Simulation summary

PBEsol gives Hf2SnPbO8 (C2) a static k value of 45.5.

LC-ωPBE gives Ag3ZrF7 (Cm) a calculated band gap of 9.75 eV.